formula & system & functional & remark & stable charge state q for any E$_{F}$ in the a-InGaZnO$_{4}$ gap [e] \\
\hline
oxygen vacancy with incorporated hydrogen near the interface between amorphous SiO$_{2}$ and the amorphous InGaZnO$_{4}$ beneath it & 2.2 Å into the amorphous InGaZnO4 from interface 2 & DFT (r2SCAN) & one site in one model; shallow levels aren't counted; the passivant doesn't stay bonded at the defect; includes a wider rearrangement of the stack & 3 \\
oxygen vacancy with incorporated hydrogen near the interface between amorphous Al$_{2}$O$_{3}$ and the amorphous InGaZnO$_{4}$ beneath it & 0.6 Å into the amorphous Al2O3 from interface 1 & hybrid DFT (HSE06) & one site in one model; shallow levels aren't counted; the passivant doesn't stay bonded at the defect; its depth differs with its charge & 3 \\
a-HfO$_{2}$/a-InGaZnO$_{4}$ interface with a nearby oxygen vacancy & 2.7 Å into the amorphous InGaZnO4 from interface 1, at a site bonded to 1 Ga + 1 In + 1 Zn & DFT (r2SCAN) & one site in one model; shallow levels aren't counted; a lower structure may be missing & 2 \\